DFT results

With r²SCAN, we obtain for K₃BN₂ (space group R3̄c) a ρ of 2.26 g/cm^3, a decomposition energy (negative if stable) of -51 meV per atom and a cohesive energy of 3.61 eV atom⁻¹.
With a learned potential, at 300 K with vibrations, on a structure that the potential relaxed and DFT didn't, we obtain for LuMn2B6 (space group Immm) a V(300 K) from an ML potential including phonons of 8.91 Å³ per atom.
With linear response in r2SCAN, we obtain for Cu2TlIn6Bi (space group P4mm) a λ of 0.81.
With phonons alone in PBEsol, at 300 K, we obtain for Ni₂CaAs₂ (space group I4/mmm) an electron mean free path at 300 K of 5.4 nm.